According to RPBE//rev-vdW-DF2, MoOF4* + Al* → MoOF3* + AlF* on Mo(110) (14.3 Al/nm² precoverage) (1.12 nm² surface supercell) (remark: the saddle has no imaginary mode on a rigid slab) has a transition-state energy relative to that on the clean surface, both referenced to the gas phase of 0.84 eV.

At the r2SCAN+rVV10//rev-vdW-DF2 level, the reaction HI* → H* + I* on Ru(0001) precovered with 1.3 dmpd per nm² (1.59 nm² cell, dmpd: 2,4-dimethylpentadienyl) (remark: the same calculation in rev-vdW-DF2 missed its lab check on clean surfaces' barriers; the clean surface's value is doubtful; the saddle is mainly another motion than the bond's breaking; the clean surface's cell may differ in width) shows a transition-state energy relative to that on the clean surface, both referenced to the gas phase of 0.29 eV.